r²SCAN run on AgSiY₂ [Amm2, #38] finished: principal EFG component Vzz at the Ag site = 5.92 ×10²¹ V/m², EFG asymmetry (Ag) = 0.71, principal EFG component Vzz at the Si site = -1.39 ×10²¹ V/m², EFG asymmetry (Si) = 0.17
r²SCAN run on Sr2Ir2Ge2B [C2/m] finished: principal EFG component Vzz at the Sr site = 2.69 ×10²¹ V/m², EFG asymmetry (Sr) = 0.21, magnitude of the Sr quadrupole coupling constant = 19.8 MHz, Sr NQR frequency ν_NQR (highest line) = 3.29 MHz, principal EFG component Vzz at the Ge site = 10.7 ×10²¹ V/m², EFG asymmetry (Ge) = 0.40
r²SCAN run on Al₅Rh₂Zr [I4/mmm, #139] finished: principal EFG component Vzz at the Zr site = -1.14 ×10²¹ V/m², EFG asymmetry (Zr) = 0.00, magnitude of the Zr quadrupole coupling constant = 4.85 MHz, Zr NQR frequency ν_NQR (highest line) = 1.45 MHz, principal EFG component Vzz at the Rh site = 0.83 ×10²¹ V/m², EFG asymmetry (Rh) = 0.00
r²SCAN run on Al₃Ta₂Ti₃ [Immm, #71] finished: principal EFG component Vzz at the Ta site = -3.30 ×10²¹ V/m², EFG asymmetry (Ta) = 0.64, magnitude of the Ta quadrupole coupling constant = 253 MHz, Ta NQR frequency ν_NQR (highest line) = 51.8 MHz
r2SCAN+rVV10 run on ZrSeSI2 [P-1] finished: principal EFG component Vzz at the S site = 19.2 ×10²¹ V/m², EFG asymmetry (S) = 0.01, magnitude of the S quadrupole coupling constant = 32.3 MHz, S NQR frequency ν_NQR (highest line) = 16.1 MHz
r²SCAN run on CrFeNi2 [P4/mmm] finished: principal EFG component Vzz at the Cr site = -1.85 ×10²¹ V/m², EFG asymmetry (Cr) = 0.00, magnitude of the Cr quadrupole coupling constant = 6.71 MHz, Cr NQR frequency ν_NQR (highest line) = 3.35 MHz, principal EFG component Vzz at the Fe site = 3.51 ×10²¹ V/m², EFG asymmetry (Fe) = 0.00
r2SCAN+rVV10 run on CsGeKSSe₂ [C2/m, #12] finished: principal EFG component Vzz at the Cs site = 4.94 ×10²¹ V/m², EFG asymmetry (Cs) = 0.59, magnitude of the Cs quadrupole coupling constant = 0.410 MHz, Cs NQR frequency ν_NQR (highest line) = 0.085 MHz, principal EFG component Vzz at the K site = 0.68 ×10²¹ V/m², EFG asymmetry (K) = 0.47
r2SCAN+rVV10 run on Rb2SeCl4 [I4/mmm] finished: principal EFG component Vzz at the Cl site = 17.7 ×10²¹ V/m², EFG asymmetry (Cl) = 0.08, magnitude of the Cl quadrupole coupling constant = 35.0 MHz, Cl NQR frequency ν_NQR (highest line) = 17.5 MHz
r²SCAN run on AgAl₂Y [R3̄m, #166] finished: principal EFG component Vzz at the Al site = 1.01 ×10²¹ V/m², EFG asymmetry (Al) = 0.15, magnitude of the Al quadrupole coupling constant = 3.59 MHz, Al NQR frequency ν_NQR (highest line) = 1.07 MHz
r2SCAN+rVV10 run on Br₂O₃Rb₈ [P6₃mc, #186] finished: principal EFG component Vzz at the O site = 1.16 ×10²¹ V/m², EFG asymmetry (O) = 0.87, magnitude of the O quadrupole coupling constant = 0.717 MHz, O NQR frequency ν_NQR (highest line) = 0.194 MHz
r2SCAN+U run on TlSrUBr6 [P-31c] finished: principal EFG component Vzz at the Br site = -8.08 ×10²¹ V/m², EFG asymmetry (Br) = 0.62, magnitude of the Br quadrupole coupling constant = 60.3 MHz, Br NQR frequency ν_NQR (highest line) = 32.0 MHz
r²SCAN run on Al₂S₄Sn [Cccm, #66] finished: principal EFG component Vzz at the Al site = -1.31 ×10²¹ V/m², EFG asymmetry (Al) = 0.34, magnitude of the Al quadrupole coupling constant = 4.63 MHz, Al NQR frequency ν_NQR (highest line) = 1.36 MHz, principal EFG component Vzz at the Sn site = 3.11 ×10²¹ V/m², EFG asymmetry (Sn) = 0.75
r²SCAN run on Ce2CoNi2 [C2/m] finished: principal EFG component Vzz at the Co site = 14.9 ×10²¹ V/m², EFG asymmetry (Co) = 0.33, magnitude of the Co quadrupole coupling constant = 151 MHz, Co NQR frequency ν_NQR (highest line) = 32.0 MHz, principal EFG component Vzz at the Ni site = 13.4 ×10²¹ V/m², EFG asymmetry (Ni) = 0.09
r2SCAN+rVV10 run on BaPRbTe₄ [P2₁/m, #11] finished: principal EFG component Vzz at the Rb site = -2.49 ×10²¹ V/m², EFG asymmetry (Rb) = 0.49, magnitude of the Rb quadrupole coupling constant = 8.04 MHz, Rb NQR frequency ν_NQR (highest line) = 4.18 MHz, principal EFG component Vzz at the Ba site = -6.50 ×10²¹ V/m², EFG asymmetry (Ba) = 0.04
r²SCAN run on Rb2Bi2Ga2O7 [P-3m1] finished: principal EFG component Vzz at the Rb site = 2.17 ×10²¹ V/m², EFG asymmetry (Rb) = 0.00, magnitude of the Rb quadrupole coupling constant = 7.00 MHz, Rb NQR frequency ν_NQR (highest line) = 3.50 MHz, principal EFG component Vzz at the Bi site = -53.6 ×10²¹ V/m², EFG asymmetry (Bi) = 0.00
r2SCAN+rVV10 run on C₂₀H₂₂CuN₄O₈ [P1̄, #2] finished: principal EFG component Vzz at the Cu site = -13.0 ×10²¹ V/m², EFG asymmetry (Cu) = 0.04, magnitude of the Cu quadrupole coupling constant = 69.2 MHz, Cu NQR frequency ν_NQR (highest line) = 34.6 MHz